monoclinic BK$_2$NaP$_2$ (space group No. 12), barium dopant on a potassium site (BaK) (6-fold site), sublattice concentration 1/12; DFT-PBEsol; net spin moment of the cell: 1 μB; largest spin moment on one atom: 0.074 μB
A-site-ordered perovskite Al$_4$Mn$_3$O$_{12}$Y, lead dopant on a manganese site (PbMn), sublattice concentration 1/6; mBJ (remark: not the ground state; doubtful: the moment doesn't fit the electron count, so bands are partly filled on this k-mesh); net spin moment of the cell: 20.02 μB; largest spin moment on one atom: 3.640 μB
SrTa4O11 (space group P6322), Y substituting for Ta (site 1 of 2), 1 in 8; DFT-PBEsol; net spin moment of the cell: 2 μB; largest spin moment on one atom: 0.274 μB
alpha-uranium oxytetrafluoride, neutral vacancy on the oxygen sublattice (VO), simulation box of 36 atoms; MGGAC; net spin moment of the cell: 2 μB; largest spin moment on one atom: 1.048 μB
LiInI4O12, Ti substituting for I (site 2 of 2) in a sheet, 1 in 8; DFT-r2SCAN; net spin moment of the cell: 1 μB; largest spin moment on one atom: 0.781 μB
TlCr5S8 (space group C2/m), neutral Cr vacancy (site 1 of 3), 28-atom cell; DFT (LDA) (remark: not the ground state); net spin moment of the cell: 24 μB; largest spin moment on one atom: 3.150 μB
LiMnBO3 (space group P-6), Zn substituting for Li, 1 in 6; DFT-r2SCAN (remark: not the ground state; doubtful: the moment doesn't fit the electron count, so bands are partly filled on this k-mesh); net spin moment of the cell: 30.28 μB; largest spin moment on one atom: 4.337 μB
trigonal Br$_6$CdCsSc (space group No. 149), sulfur dopant on a bromine site (SBr), sublattice concentration 1/18; DFT (LDA); net spin moment of the cell: 1 μB; largest spin moment on one atom: 0.851 μB
Sn3S4Se2 (space group P3m1), Sb substituting for Se (site 1 of 2), 1 in 14; SCAN0; net spin moment of the cell: 1 μB; largest spin moment on one atom: 0.225 μB
rhombohedral germanium telluride, niobium dopant on a germanium site (NbGe), sublattice concentration 1/27; DFT-r2SCAN; net spin moment of the cell: 3 μB; largest spin moment on one atom: 2.069 μB
Ba2F2BrI (space group P4mm), neutral F vacancy, 24-atom cell; r2SCAN+D3(BJ)-ATM; net spin moment of the cell: 1 μB; largest spin moment on one atom: 0.042 μB
trigonal S$_4$SnW (space group No. 164), phosphorus dopant on a sulfur site (PS) (site 3 of 4), sublattice concentration 1/24; r2SCAN+D3(BJ) (remark: doubtful); net spin moment of the cell: 0.360 μB; largest spin moment on one atom: 0.092 μB
triclinic AgAsSe$_4$Tl$_2$ (space group No. 1), neutral arsenic-on-selenium antisite defect (AsSe) (site 3 of 4), simulation box of 32 atoms; MS1; net spin moment of the cell: 1 μB; largest spin moment on one atom: 0.187 μB
tetragonal ordered Cs$_{0.5}$Rb$_{0.5}$NaS (space group No. 99), lead dopant on a sodium site (PbNa), sublattice concentration 1/8; DFT (LDA) (remark: doubtful: the moment doesn't fit the electron count, so bands are partly filled on this k-mesh); net spin moment of the cell: 0.775 μB; largest spin moment on one atom: 0.106 μB
cubic Cs$_2$H$_6$Si (space group No. 225), gallium dopant on a silicon site (GaSi), sublattice concentration 1/8; HLE17; net spin moment of the cell: 0.999 μB; largest spin moment on one atom: 0.089 μB
rhombohedral Ba$_3$Cr$_2$S$_6$ (space group No. 167), arsenic dopant on a sulfur site (AsS), sublattice concentration 1/24; DFT-PBEsol (remark: not the ground state); net spin moment of the cell: 23 μB; largest spin moment on one atom: 2.787 μB
orthorhombic FeK$_2$NaO$_3$ (space group No. 67), fluorine dopant on an oxygen site (FO) (next to 1 Fe), sublattice concentration 1/12; r2SCAN+rVV10; net spin moment of the cell: 1 μB; largest spin moment on one atom: 3.671 μB
triclinic BBiS$_4$Sr (space group No. 2), neutral sulfur-on-bismuth antisite defect (SBi), simulation box of 28 atoms; MS0; net spin moment of the cell: 0.999 μB; largest spin moment on one atom: 0.282 μB
tetragonal Co$_2$PdSc$_3$ (space group No. 123), zinc dopant on a cobalt site (ZnCo), sublattice concentration 1/8; DFT-r2SCAN (remark: doubtful); net spin moment of the cell: 3.213 μB
double perovskite strontium aluminum niobate, mercury dopant on an aluminum site (HgAl), sublattice concentration 1/4; DFT-PBEsol (remark: doubtful); net spin moment of the cell: 1 μB; largest spin moment on one atom: 0.265 μB
BaZrO3 (space group I4/mcm), Cr substituting for Zr, 1 in 8; MGGAC; net spin moment of the cell: 1.995 μB; largest spin moment on one atom: 2.096 μB
double perovskite Ba$_2$CoO$_6$Re, neutral vacancy on the oxygen sublattice (VO), simulation box of 40 atoms; DFT-r2SCAN (remark: not the ground state; doubtful); net spin moment of the cell: 6 μB; largest spin moment on one atom: 2.496 μB
trigonal Cs$_2$F$_6$Mo (space group No. 164), rubidium dopant on a cesium site (RbCs), sublattice concentration 1/6; r2SCAN+D3(BJ); net spin moment of the cell: 6 μB; largest spin moment on one atom: 1.253 μB
monoclinic cobalt chromate (space group No. 15), niobium dopant on a chromium site (NbCr), sublattice concentration 1/6; r2SCAN+rVV10; net spin moment of the cell: 19 μB; largest spin moment on one atom: 2.704 μB